Compound  Case  Theory  Remark  Result
W(110) surface, no adsorbates or surface termination groups  reaction AlMe2* → AlMe* + Me* (further dissociation; following AlMe3 → AlMe2* + Me*; the grafted Al is bonded to four W of the surface), periodic surface cell, 1.13 nm²  RPBE//r2SCAN+rVV10  not checked against measurements  activation barrier from the start of the path 0.02 eV; reverse barrier 0.25 eV
H-covered Si(001)-2×1, strained by −1.5% in its plane  reaction BH3(g) + H* → BH2* + H2(g) (exchange with a surface group; the two bonds swap partners) at a surface Si atom, 2.29 nm² cell  RPBE//r2SCAN+rVV10  not checked against measurements; a higher saddle may lie on the way; no saddle was found  forward reaction barrier from the adsorbed state 0.62 eV
H-covered Si(001)-2×1, with its top three layers of Ge  reaction H* + H* → H2(g) (recombinative desorption; both atoms leave one Ge atom) with both atoms from the first of two neighbouring top atoms that aren't dimerised (GeH-H and GeH-H), periodic surface cell, 2.36 nm²  HSE06-D3(BJ)//r2SCAN+rVV10  r2SCAN+rVV10 missed its lab check on barriers  activation energy 1.73 eV; activation energy of the reverse reaction starting from the adsorbed products 0.70 eV
clean β-Ga2O3(010)  reaction HfCl4 → HfCl3* + Cl* (dissociative adsorption), periodic surface cell, 1.37 nm²  ωB97M-V//r2SCAN+rVV10  r2SCAN+rVV10 missed its lab check on barriers  forward reaction barrier from the adsorbed state 0.18 eV; TS energy vs. separated reactants -3.83 eV; reverse barrier 0.36 eV
bare GaN(11-20)  reaction In(CH3)3(g) → In(CH3)2* + CH3* (dissociative adsorption; In(CH3)2 goes to the N atom and CH3 to the Ga atom) at two bonded surface atoms (bare Ga and bare N), periodic surface cell, 1.14 nm²  ωB97M-V//r2SCAN+rVV10  r2SCAN+rVV10 missed its lab check on barriers; a lower path may exist  forward reaction barrier from the adsorbed state 0.37 eV; TS energy vs. separated reactants -1.60 eV; reverse barrier 0.60 eV
amorphous SiO2 with 4.1 OH per nm², carrying the product of Ru(chd)(CO)3 → Ru(chd)(CO)2* + CO  reaction Ru(chd)(CO)2* + H2 → Ru(chd)(CO)(H2)* + CO (with the co-reactant's H-H bond parted), simulation cell cross-section 1.45 nm²  optB88-vdW//r2SCAN+rVV10  not checked against measurements; a higher saddle may lie on the way; one patch of a glass that a learned potential made; the precursor's own reaction is doubtful; the slab has a lower form  transition-state energy relative to the adsorbed state 1.39 eV; apparent activation energy relative to the separated reactants 1.36 eV; largest Ea from a path minimum 1.53 eV
glassy Zn2SiO4  reaction Si-O + HF → Si-F + H-O of one molecule with one Si-O bond, one representative site: d(Si–O) = 1.65 Å, attacked Si neighbors 4 O, leaving O neighbors 1 Si + 2 Zn, ∠Si–O–X = 117°, 134° from this bond  PBE0-D3(BJ) on r2SCAN+rVV10 geometries  barely checked against measurements; a learned potential made the glass; other bonds change too; probably about 0.2 eV too low, to judge by coupled cluster on molecules; the search is unsure in glasses with a metal; the highest of 3 saddles; includes the molecule's move from another atom, where it may react more easily  transition-state energy above the molecule's lowest state beside the bond 1.01 eV
amorphous Al2O3 with 7.2×10¹⁴ OH/cm²  reaction PhSH → SPh* + H* (by S-H scission; PhSH = benzenethiol), simulation cell cross-section 1.11 nm²  r2SCAN+rVV10  this method missed its lab check on barriers; one patch of a glass that a learned potential made; the slab has a lower form  transition-state energy relative to the adsorbed state 0.73 eV; apparent activation energy relative to the separated reactants -0.34 eV